Simulation summary

tetragonal Y3Ag2In in P4/mmm by hybrid DFT (HSE06) (remark: doubtful: it includes the strain energy of another functional's geometry) => formation enthalpy -0.45 eV atom⁻¹
ZrPtGa2 in Pnma by r2SCAN+SOC (remark: doubtful: it includes the strain energy of another functional's geometry) => formation enthalpy -0.83 eV atom⁻¹
tetragonal ordered Zr0.8Ti0.2N in I4/m by r2SCAN+SOC (remark: doubtful: it includes the strain energy of another functional's geometry) => formation enthalpy -1.91 eV atom⁻¹
orthorhombic Ti3Nb3Ge4 in Amm2 by DFT (LDA) (remark: doubtful: it includes the strain energy of another functional's geometry) => formation enthalpy -0.65 eV atom⁻¹